Q: What does PBEsol give for aluminum-doped HfO₂ in the polar Pca2_1 phase, Al on 12.5% of cation sites with compensating V_O on 3.12% of O sites ((001) film, 0% biaxial strain, Hf₂₈Al₄O₆₂ SQS cell, homogeneous polarization switching with polar and spacer layers interchanged) (remark: not checked against measurements; a more distorted form of the stress-free polar phase is lower)?
A: The switching barrier is 16.0 meV per formula unit, the energy of the reversed state relative to the start, with the dopants left in place is -21.3 meV per formula unit and the spontaneous polarization (half the charge switched along c) is 31.6 μC/cm².

Task: estimate the LDA result for zinc-doped Hf₀.₅Zr₀.₅O₂ in the polar Pca2_1 phase, Zn on 3.12% of cation sites with compensating V_O on 1.56% of O sites ((111) film, 0% biaxial strain, Zr₁₆Hf₁₅ZnO₆₃ SQS cell, homogeneous polarization switching with polar and spacer layers interchanged) (remark: not checked against measurements).
Answer: switching barrier 52.6 meV per formula unit, energy of the reversed state relative to the start, with the dopants left in place 20.0 meV per formula unit and spontaneous polarization (half the charge switched along c) 52.8 μC/cm²

Task: estimate the r²SCAN+rVV10 result for gadolinium-doped HfO₂ in the polar Pca2_1 phase, Gd on 12.5% of cation sites with compensating V_O on 3.12% of O sites ((111) film, 0% biaxial strain, Hf₂₈Gd₄O₆₂ SQS cell, homogeneous polarization switching via Pbcm with O crossing the cation planes) (remark: not checked against measurements).
Answer: switching barrier 180.8 meV per formula unit, energy of the reversed state relative to the start, with the dopants left in place 26.0 meV per formula unit, spontaneous polarization (half the charge switched along c) 69.4 μC/cm² and spontaneous polarization (normal to the film) 40.3 μC/cm²

Task: estimate the r²SCAN result for polar orthorhombic (Pca21) ZrO2 with Ba on 3.12% of the cation sites and W on 3.12% of the cation sites (stress-free, one quasi-random Zr30BaWO64 cell, uniform polarization reversal with the polar and spacer layers swapping roles) (remark: not checked against measurements).
Answer: switching barrier 24.8 meV per formula unit, energy of the reversed state relative to the start, with the dopants left in place -0.9 meV per formula unit and spontaneous polarization (half the charge switched along c) 46.4 μC/cm²

Q: What does PBEsol give for wz-Zn₀.₆₇Mg₀.₃₃O with a cation-site Sr concentration of 4.17% (cell relaxed to zero stress, single Zn₃₀Mg₁₆Sr₂O₄₈ SQS, all units switched together via the layered hexagonal phase) (remark: not checked against measurements)?
A: The switching barrier is 66.3 meV per formula unit, the energy of the reversed state relative to the start, with the dopants left in place is 0.8 meV per formula unit and the spontaneous polarization (half the charge switched along c) is 79.8 μC/cm².

Task: estimate the HSE06 on r²SCAN+rVV10 geometries result for wurtzite AlN:C,O (2.08% C and 2.08% O on an anion-site basis) (zero stress, Al₄₈CN₄₆O supercell, lowest-energy unconstrained polarization switching path found for 48 formula units) (remark: not checked against measurements).
Answer: switching barrier 77.1 meV per formula unit

Task: estimate the PBEsol result for wurtzite AlN with Ca on 8.33% of the cation sites and Zr on 8.33% of the cation sites ((0001) film at 0% biaxial strain, one quasi-random Al40Ca4Zr4N48 cell, uniform polarization reversal through the layered hexagonal structure) (remark: not checked against measurements).
Answer: switching barrier 319.7 meV per formula unit, energy of the reversed state relative to the start, with the dopants left in place 14.4 meV per formula unit and spontaneous polarization (half the charge switched along c) 121.0 μC/cm²

Q: What does r²SCAN+rVV10 give for HfO₂:(Ca,Mo) in the polar Pca2₁ phase, on 3.12% and 3.12% of cation sites respectively (fully relaxed, one Hf₃₀CaMoO₆₄ SQS, uniform switching through the tetragonal P4_2/nmc structure) (remark: not checked against measurements)?
A: The switching barrier is 61.1 meV per formula unit, the energy of the reversed state relative to the start, with the dopants left in place is -4.0 meV per formula unit and the spontaneous polarization (half the charge switched along c) is 53.4 μC/cm².

Task: estimate the r²SCAN result for gadolinium-doped HfO₂ in the polar Pca2_1 phase, Gd on 6.25% of cation sites with compensating V_O on 1.56% of O sites ((001)-oriented film at -1% biaxial strain, single Hf₃₀Gd₂O₆₃ special quasirandom structure, lowest unconstrained polarization-switching path found for 32 formula units) (remark: not checked against measurements; the path passes a structure below both polar states).
Answer: switching barrier 31.7 meV per formula unit

Q: What does LDA give for polar orthorhombic (Pca21) Hf0.5Zr0.5O2 ((011) film at 0% biaxial strain, one quasi-random Hf16Zr16O64 cell, lowest unconstrained path found for polarization reversal in 32 formula units) (remark: not checked against measurements)?
A: The switching barrier is 55.8 meV per formula unit.

Task: estimate the r²SCAN+rVV10 result for In/Gd co-substituted wurtzite AlN with cation-site fractions of 16.7% In and 16.7% Gd (cell relaxed to zero stress, single Al₃₂In₈Gd₈N₄₈ SQS, all units switched together via the layered hexagonal phase) (remark: not checked against measurements).
Answer: switching barrier 283.3 meV per formula unit, energy of the reversed state relative to the start, with the dopants left in place 0.1 meV per formula unit and spontaneous polarization (half the charge switched along c) 117.4 μC/cm²

Task: estimate the PBEsol result for holmium-doped HfO₂ in the polar Pca2_1 phase, Ho on 12.5% of cation sites with compensating V_O on 3.12% of O sites (fully relaxed, one Hf₂₈Ho₄O₆₂ SQS, uniform shift-across (SA) switching path through Pbcm, O passing through the cation planes) (remark: not checked against measurements).
Answer: switching barrier 176.5 meV per formula unit, energy of the reversed state relative to the start, with the dopants left in place 20.6 meV per formula unit and spontaneous polarization (half the charge switched along c) 69.7 μC/cm²

Q: What does HSE06 on r²SCAN+rVV10 geometries give for magnesium-doped Hf₀.₅Zr₀.₅O₂ in the polar Pca2_1 phase, Mg on 6.25% of cation sites with compensating V_O on 3.12% of O sites ((111) film, +2% biaxial strain, Hf₁₅Zr₁₅Mg₂O₆₂ SQS cell, homogeneous polarization switching via Pbcm with O crossing the cation planes) (remark: not checked against measurements)?
A: The switching barrier is 194.7 meV per formula unit.

Task: estimate the r²SCAN+rVV10 result for lanthanum-doped ZrO₂ in the polar Pca2_1 phase, La on 6.25% of cation sites with compensating V_O on 1.56% of O sites ((111) film, -2% biaxial strain, Zr₃₀La₂O₆₃ SQS cell, homogeneous polarization switching with polar and spacer layers interchanged) (remark: not checked against measurements).
Answer: switching barrier 40.3 meV per formula unit, energy of the reversed state relative to the start, with the dopants left in place 32.5 meV per formula unit, spontaneous polarization (half the charge switched along c) 50.0 μC/cm² and spontaneous polarization (normal to the film) 29.8 μC/cm²

Task: estimate the LDA result for chromium-doped HfO₂ in the polar Pca2_1 phase, Cr on 12.5% of cation sites with compensating V_O on 3.12% of O sites (fully relaxed, one Hf₂₈Cr₄O₆₂ SQS, uniform shift-across (SA) switching path through Pbcm, O passing through the cation planes) (remark: not checked against measurements; includes an atom's hop to another site).
Answer: switching barrier 165.4 meV per formula unit, energy of the reversed state relative to the start, with the dopants left in place 22.2 meV per formula unit and spontaneous polarization (half the charge switched along c) 75.1 μC/cm²

Task: estimate the PBEsol result for wz-GaN with a cation-site Lu concentration of 33.3% ((0001) layer under equibiaxial strain of +1%, one Ga₃₂Lu₁₆N₄₈ special quasi-random cell, domain-wall-free polarity inversion through the h-BN-like layered structure) (remark: not checked against measurements).
Answer: switching barrier 275.5 meV per formula unit, energy of the reversed state relative to the start, with the dopants left in place 1.3 meV per formula unit and spontaneous polarization (half the charge switched along c) 106.4 μC/cm²